Simulation summary

We ran r²SCAN on an O atom (of a hydroxyl; neighbours In at 2.19 Å (which has 6 O), Zn at 2.24 Å (4 O), In at 2.27 Å (6 O); H at 0.991 Å; 0.99 Å from the defect) at interstitial H (charge -1; as a hydroxyl; nearest metals Zn at 2.1 Å, In at 2.5 Å, In at 2.5 Å, In at 2.6 Å and In at 3.2 Å) in a-InZnO (In:Zn = 5:1) (remark: not checked against measurements; a learned potential made the glass; it may ionize in a larger cell; metals trap two of the electrons, and in HSE06 such forms are almost never as stable as charge +1; without the cell's charged background, about 0.2 eV higher per unit of positive charge; with the core hole its sign may differ) and found that its initial-state oxygen 1s core-electron binding energy minus its mean value in the film without defects is 0.94 eV and its initial-state O 1s core-level binding energy shift relative to the same atom in the defect-free structure is 0.59 eV.
We ran r2SCAN on r2SCAN+rVV10 geometries on a B atom (bonded to 3 F, and to O of the surface) of intact adsorbed BF3 on amorphous Al₂O₃ surface at a coverage of 7.2 F atoms per nm² (0.90 nm⁻² coverage) (remark: one small patch, and a learned potential made the glass; the surface is metastable, as it has a lower form; a bond of the surface opens) and found that its ground-state QTAIM charge of B is 2.45 e, its q_Bader(B) with the core hole (hole charge included) is 2.28 e and its Bader electrons gained by the adsorbate upon core-hole creation (overestimates the charge transfer) is 0.49.